DFT results

CoCO3 (space group Pnma, #62) / r2SCAN+U / average QTAIM charge of Co: 1.49 e / average QTAIM charge of C: 2.39 e / average QTAIM charge of O: -1.29 e
Zr5NbRu4 (space group P4/mmm) / r2SCAN meta-GGA / average QTAIM charge of Zr: 1.40 e / average QTAIM charge of Nb: -0.67 e / average QTAIM charge of Ru: -1.58 e
La4O2Se3 (space group C2/m) / r2SCAN meta-GGA / average QTAIM charge of La: 1.76 e / average QTAIM charge of O: -1.37 e / average QTAIM charge of Se: -1.43 e
lanthanum cobalt gallium germanide (La2Co4GaGe3) (space group P-4m2, #115) / r2SCAN meta-GGA / average QTAIM charge of La: 1.52 e / average QTAIM charge of Co: -0.30 e / average QTAIM charge of Ga: -0.08 e / average QTAIM charge of Ge: -0.59 e
CuAu5 intermetallic (space group P4/mmm, #123) / r2SCAN meta-GGA / average QTAIM charge of Cu: 0.39 e / average QTAIM charge of Au: -0.08 e
C11H10AgF3N6O3S (space group P-1, #2) / r2SCAN+rVV10 / average QTAIM charge of F: -0.68 e
Sr7TeI12 (space group R-3) / r2SCAN+rVV10 / average QTAIM charge of Sr: 1.54 e / average QTAIM charge of Te: -1.47 e / average QTAIM charge of I: -0.77 e
ZnBeSi2N4 (space group I-4, #82) / r2SCAN meta-GGA / average QTAIM charge of Zn: 1.11 e / average QTAIM charge of Be: 1.73 e / average QTAIM charge of Si: 3.16 e / average QTAIM charge of N: -2.29 e